cubic ZnV4S8 (F-43m)
functional: r²SCAN
bulk modulus: 77 GPa